Computed values

tetragonal BaCaMg2Ni (No. 123) by r2SCAN → real part of the relative permittivity at 633 nm -0.61, ε_2 at 633 nm 16